According to r²SCAN, Ag10 Mg6 Zn1 (#162) has an atomic volume of 18.1 Å³/atom.

According to r2SCAN+rVV10, Ag2 Br6 Th1 (#58) has an atomic volume of 30.4 Å³/atom.

According to r²SCAN, Al1 Nb1 Ta6 (#65) has an atomic volume of 17.7 Å³/atom.

According to r2SCAN+U, Mn3 O13 P3 Zn1 (#11) has an atomic volume of 12.0 Å³/atom.

According to r2SCAN+rVV10, Ba12Pt5As (C2/m) has an atomic volume of 45.8 Å³/atom.

At the r²SCAN level, Co4 In1 Mn1 (#216) shows an atomic volume of 13.0 Å³/atom.

At the r²SCAN level, Pd3Pt4Zn2 (C2/m) shows an atomic volume of 14.8 Å³/atom.

According to r2SCAN+U+rVV10, Ag1 Cl8 Fe2 Sr1 (#12) has an atomic volume of 27.1 Å³/atom.

According to r2SCAN+rVV10, Br6 Ca1 Pu1 (#148) has an atomic volume of 32.9 Å³/atom.

At the r²SCAN level, Ca2 Mg1 Sr8 (#12) shows an atomic volume of 50.7 Å³/atom.

At the r²SCAN level, Al1 Ca1 Ir2 La1 (#44) shows an atomic volume of 21.4 Å³/atom.

At the r²SCAN level, Bi2 Ge1 Pd8 (#71) shows an atomic volume of 17.1 Å³/atom.

At the r²SCAN level, Au1 O4 Pd1 Rb2 (#38) shows an atomic volume of 21.4 Å³/atom.

According to r²SCAN, Ag1 Mg11 Sr1 (#12) has an atomic volume of 23.9 Å³/atom.

At the r²SCAN level, MgIn5Ga4 (P4/mmm) shows an atomic volume of 22.5 Å³/atom.

At the r2SCAN+U level, C1 Li3 O7 Si1 V1 (#11) shows an atomic volume of 10.1 Å³/atom.

According to r2SCAN+rVV10, Ag1 I6 Li2 Sc1 (#146) has an atomic volume of 31.6 Å³/atom.

At the r2SCAN+rVV10 level, B2 Ba2 Pb1 S6 (#12) shows an atomic volume of 24.6 Å³/atom.

At the r²SCAN level, Au4 Th3 (#148) shows an atomic volume of 24.7 Å³/atom.

According to r²SCAN, La4RhPtAu2 (P2/m) has an atomic volume of 28.2 Å³/atom.

According to r2SCAN+rVV10, cubic antiperovskite Ba₃AsN has an atomic volume of 31.2 Å³/atom.

According to r2SCAN+U, TlCoF5 (C2/c) has an atomic volume of 14.4 Å³/atom.

At the r²SCAN level, Ba2 Ga3 Rh2 (#12) shows an atomic volume of 23.0 Å³/atom.

At the r2SCAN+rVV10 level, La3 Sb1 Se6 (#36) shows an atomic volume of 30.2 Å³/atom.

According to r2SCAN+rVV10, Bi2 Ga3 In2 (#12) has an atomic volume of 24.9 Å³/atom.

At the r2SCAN+rVV10 level, Br6 Li1 Np1 (#148) shows an atomic volume of 30.0 Å³/atom.

At the r²SCAN level, ordered Sr₀.₉₃₇₅Ca₀.₀₆₂₅ (#123) shows an atomic volume of 56.2 Å³/atom.

According to r2SCAN+rVV10, As3 Ca1 La2 (#164) has an atomic volume of 28.6 Å³/atom.

At the r2SCAN+rVV10 level, Bi4 In15 Sb1 (#123) shows an atomic volume of 27.4 Å³/atom.

According to r2SCAN+rVV10, Ag1 Ge1 In1 Se4 (#82) has an atomic volume of 27.3 Å³/atom.

According to r²SCAN, Ag3 Ga6 Zn1 (#164) has an atomic volume of 16.9 Å³/atom.

At the r²SCAN level, Ag9 Bi2 Sr1 (#166) shows an atomic volume of 21.4 Å³/atom.